amorphous Ge31As18Se27Te24 by r2SCAN+rVV10 (remark: a learned potential made the glass) → mass density 4.918 g/cm^3, Young's modulus 24.291 GPa, average atomic coordination 2.807, mean nearest-neighbour bond distance 2.517 Å, formation energy per atom -0.033 eV atom⁻¹
melt-quenched amorphous 46.2Ta2O5-24.8Y2O3-29.1ZrO2 (mol%) by r2SCAN+rVV10 (remark: a learned potential made the glass) → mass density 7.040 g/cm^3, Young's modulus 108.720 GPa, mean coordination of the cations 6.289, mean nearest-neighbour bond distance 2.114 Å, formation energy per atom -3.389 eV atom⁻¹
a-Co59Fe28Y13 by DFT (r2SCAN) (remark: a learned potential made the glass) → mass density 7.54 g/cm^3
amorphous La81Al19 oxide by r2SCAN+rVV10 (remark: a learned potential made the glass) → mass density 5.82 g/cm^3
melt-quenched amorphous Sn8Te85S7 by r2SCAN+rVV10 (remark: a learned potential made the glass) → mass density 5.695 g/cm^3, Young's modulus 21.139 GPa, average atomic coordination 2.553, mean nearest-neighbour bond distance 2.849 Å, formation energy per atom 0.055 eV atom⁻¹
melt-quenched amorphous 76.1In2O3-16.5SiO2-7.3Al2O3 (mol%) by r2SCAN+rVV10 (remark: a learned potential made the glass) → mass density 6.300 g/cm^3, Young's modulus 109.249 GPa, mean coordination of the cations 5.426, mean nearest-neighbour bond distance 2.104 Å, formation energy per atom -2.022 eV atom⁻¹
a-W38Mo36B26 by DFT (r2SCAN) (remark: a learned potential made the glass) → mass density 13.152 g/cm^3, average atomic coordination 12.013, mean nearest-neighbour bond distance 2.689 Å, formation energy per atom 0.082 eV atom⁻¹
melt-quenched amorphous 84.4SiO2-11.5MgO-4.2Al2O3 (mol%) by r2SCAN+rVV10 (remark: a learned potential made the glass) → mass density 2.347 g/cm^3, Young's modulus 78.376 GPa, mean coordination of the cations 4.076, mean nearest-neighbour bond distance 1.683 Å, formation energy per atom -2.968 eV atom⁻¹
melt-quenched amorphous 59.2La2O3-33.3HfO2-7.5Al2O3 (mol%) by r2SCAN+rVV10 (remark: a learned potential made the glass) → mass density 6.472 g/cm^3, Young's modulus 86.262 GPa, mean coordination of the cations 6.177, mean nearest-neighbour bond distance 2.358 Å, formation energy per atom -3.677 eV atom⁻¹
melt-quenched amorphous 71.8HfO2-28.2Ta2O5 (mol%) by r2SCAN+rVV10 (remark: a learned potential made the glass) → mass density 8.40 g/cm^3
a-Fe60Co20B14Zr6 by DFT (r2SCAN) (remark: a learned potential made the glass) → mass density 7.60 g/cm^3
melt-quenched amorphous 35.1La2O3-64.9HfO2 (mol%) by r2SCAN+rVV10 (remark: a learned potential made the glass) → mass density 7.533 g/cm^3, Young's modulus 96.637 GPa, mean coordination of the cations 6.443, mean nearest-neighbour bond distance 2.302 Å, formation energy per atom -3.751 eV atom⁻¹
a-Fe64Si19Zr17 by DFT (r2SCAN) (remark: a learned potential made the glass) → mass density 6.86 g/cm^3
a-Ti64B30W6 by DFT (r2SCAN) (remark: a learned potential made the glass) → mass density 5.519 g/cm^3, average atomic coordination 11.657, mean nearest-neighbour bond distance 2.665 Å, formation energy per atom -0.266 eV atom⁻¹
melt-quenched amorphous 92HfO2-8ZrO2 (mol%) by r2SCAN+rVV10 (remark: a learned potential made the glass) → mass density 9.168 g/cm^3, Young's modulus 144.520 GPa, mean coordination of the cations 6.420, mean nearest-neighbour bond distance 2.104 Å, formation energy per atom -3.718 eV atom⁻¹
melt-quenched amorphous 47HfO2-40ZrO2-13TiO2 (mol%) by r2SCAN+rVV10 (remark: a learned potential made the glass) → mass density 7.44 g/cm^3
melt-quenched amorphous 50.4Ta2O5-25.6SiO2-24.1TiO2 (mol%) by r2SCAN+rVV10 (remark: a learned potential made the glass) → mass density 6.234 g/cm^3, Young's modulus 84.000 GPa, mean coordination of the cations 5.246, mean nearest-neighbour bond distance 1.896 Å, formation energy per atom -3.046 eV atom⁻¹
melt-quenched amorphous 74.3In2O3-16.2Ga2O3-9.5SnO2 (mol%) by r2SCAN+rVV10 (remark: a learned potential made the glass) → mass density 6.675 g/cm^3, Young's modulus 109.382 GPa, mean coordination of the cations 5.529, mean nearest-neighbour bond distance 2.123 Å, formation energy per atom -1.817 eV atom⁻¹
melt-quenched amorphous 66SiO2-34MgO (mol%) by a learned potential → mass density 2.438 g/cm^3, atomic density (N) 73.185 atoms/nm³, average cation CN 4.215
melt-quenched amorphous 85.7HfO2-14.3Lu2O3 (mol%) by r2SCAN+rVV10 (remark: a learned potential made the glass) → mass density 9.401 g/cm^3, Young's modulus 136.865 GPa, mean coordination of the cations 6.260, mean nearest-neighbour bond distance 2.132 Å, formation energy per atom -3.744 eV atom⁻¹
melt-quenched amorphous 34.5SiO2-14.9Ta2O5-28.7HfO2-21.8TiO2 (mol%) by r2SCAN+rVV10 (remark: a learned potential made the glass) → mass density 5.747 g/cm^3, Young's modulus 85.619 GPa, mean coordination of the cations 5.165, mean nearest-neighbour bond distance 1.907 Å, formation energy per atom -3.197 eV atom⁻¹
melt-quenched amorphous 73.3SnO2-22SiO2-4.7Ga2O3 (mol%) by r2SCAN+rVV10 (remark: a learned potential made the glass) → mass density 5.41 g/cm^3
melt-quenched amorphous 44.9B2O3-37.7SiO2-17.4ZrO2 (mol%) by r2SCAN+rVV10 (remark: a learned potential made the glass) → mass density 2.403 g/cm^3, Young's modulus 40.188 GPa, mean coordination of the cations 3.613, mean nearest-neighbour bond distance 1.574 Å, formation energy per atom -2.766 eV atom⁻¹
melt-quenched amorphous Ge43Si21S36 by r2SCAN+rVV10 (remark: a learned potential made the glass) → mass density 3.409 g/cm^3, Young's modulus 50.426 GPa, average atomic coordination 3.257, mean nearest-neighbour bond distance 2.341 Å, formation energy per atom -0.161 eV atom⁻¹
melt-quenched amorphous 63Nb2O5-37Al2O3 (mol%) by r2SCAN+rVV10 (remark: a learned potential made the glass) → mass density 4.109 g/cm^3, Young's modulus 93.533 GPa, mean coordination of the cations 5.193, mean nearest-neighbour bond distance 1.910 Å, formation energy per atom -2.952 eV atom⁻¹
amorphous As46Se54 by r2SCAN+rVV10 (remark: a learned potential made the glass) → mass density 4.43 g/cm^3
a-Fe82P18 by DFT (r2SCAN) (remark: a learned potential made the glass; some cells are partly ordered) → mass density 7.17 g/cm^3
melt-quenched amorphous 62.1SiO2-22.8Ta2O5-15.2Al2O3 (mol%) by a learned potential → mass density 3.914 g/cm^3, atomic density (N) 64.799 atoms/nm³, average cation CN 4.395
melt-quenched amorphous 61.9SnO2-27.6ZnO-10.5In2O3 (mol%) by r2SCAN+rVV10 (remark: a learned potential made the glass) → mass density 6.527 g/cm^3, Young's modulus 119.597 GPa, mean coordination of the cations 5.487, mean nearest-neighbour bond distance 2.074 Å, formation energy per atom -1.732 eV atom⁻¹
amorphous Si77Al15Na8 oxide by r2SCAN+rVV10 (remark: a learned potential made the glass; the cells have voids) → mass density 2.30 g/cm^3
amorphous As38Ge20S36.1Se5.9 by a learned potential → mass density 3.576 g/cm^3, atomic density (N) 36.371 atoms/nm³, average coordination number Z 2.778
melt-quenched amorphous Hf0.6Al0.2Zr0.14Si0.06O0.778N0.748 by r2SCAN+rVV10 (remark: a learned potential made the glass) → mass density 7.94 g/cm^3